Calculations on TiMnRhSn (F-43m) (on the lattice of TiMnCoSn) with r2SCAN+rVV10 yield a largest spin moment on one atom of 0.000 μB. Calculations on NaGdSe2 (#166) ((0001) in-plane biaxial strain of -2.4%) with HSE06+SOC yield a largest spin moment on one atom of 6.827 μB and a largest orbital moment on one atom, in size of 0.009 μB. With r²SCAN, we obtain for CoRuF6 (#148) (pressure: 3 GPa) a largest spin moment on one atom of 2.789 μB. Calculations on Ba2CoO3 (#71) with HSE06 yield a largest spin moment on one atom of 0.972 μB. With HISS, we obtain for CrCuSi2Te6 (R3) a largest spin moment on one atom of 3.463 μB. With WC, we obtain for LiNi2IO6 (#146) a largest spin moment on one atom of 1.440 μB. With HSE06, we obtain for Rb2VCl3F (#71) (+2.4% strain along [001], no Poisson relaxation) (remark: not the ground state) a largest spin moment on one atom of 2.439 μB, an energy relative to the unstrained cell of 1.750 meV/atom and a uniaxial stress, positive in tension of 0.831 GPa. Calculations on Tl2MnSnTe4 (I-42m) with LDA yield a largest spin moment on one atom of 4.304 μB.